SrTiO3 (space group P4/mbm); HSE06; calculated bandgap energy: 3.33 eV; vs lab value: SrTiO3 (cubic perovskite, Pm-3m): band gap = 3.1 eV
NaH3SeO5 (space group #9); r2SCAN; density ρ: 2.665 g/cc; average nearest-neighbour interatomic distance: 1.379 Å; a: 8.010 Å; cell length b: 7.931 Å; lattice parameter c: 8.136 Å; conventional unit cell angle β: 116.9 °
GaPb2Sn2 (space group #13), (100) surface plane, 12.2 Å film; PBE (remark: doubtful: it includes the strain energy of another functional's geometry); surface energy per unit area: 0.37 J/m²
CsRbClBr (space group #99); PET-OMAD-S (machine-learned potential); mean atomic volume: 33.7 Å³ per atom
GeSiO4 (space group #14), (001) surface plane, 7.1 Å film; HSEsol; calculated bandgap energy: 4.87 eV
InGaNAs (space group P3m1); PBE; density of states N(E) averaged over approximately E_F ± 0.2 eV: 0.114 states/eV per atom
Sc2Ga2SiO8 (space group #12), neutral Ga on the Sc site, 39-atom cell, from the pure elements; r2SCAN (remark: doubtful: it includes the strain energy of another functional's geometry); formation energy E_f: 3.97 eV
MnP-type ZrTe, (010) surface plane, 7.6 Å film; WC (remark: doubtful: it includes the strain energy of another functional's geometry); surface energy per unit area: 1.09 J/m²